First-principles data

Q: What does DFT-r2SCAN give for P substituting for Al at the Σ3 (111)[1-10] symmetric tilt grain boundary in CsCl-type NiAl (3.52 solute atoms per nm²)?
A: The shortest P-Ni distance is 2.26 Å, the Bader charge of the P solute is -0.55 e and the expansion normal to the boundary, relative to the clean one is 0.03 Å.